Within r²SCAN+rVV10, monoclinic SnN2Te2 [No. 12] is found to have a field gradient Vzz (Sn) of -0.33 ×10²¹ V/m², a field gradient's asymmetry (Sn) of 0.38, a field gradient Vzz (N) of -11.5 ×10²¹ V/m², a field gradient's asymmetry (N) of 0.01, a quadrupole coupling size (N) of 5.66 MHz and a highest NQR line (N) of 4.25 MHz.
orthorhombic Y3RhPt2Ga2Sn [No. 38] was studied in r²SCAN, where its field gradient Vzz (Sn) equals -6.93 ×10²¹ V/m² and its field gradient's asymmetry (Sn) equals 0.12.